Computed values

calcium chromium molybdenum oxide (Ca2CrMoO8) [I-4m2] by HSE06 (remark: doubtful: it includes the strain energy of another functional's geometry) -> excess enthalpy over a mechanical mixture of I41/amd CaCrO4 and I41/amd CaMoO4 -0.520 meV/atom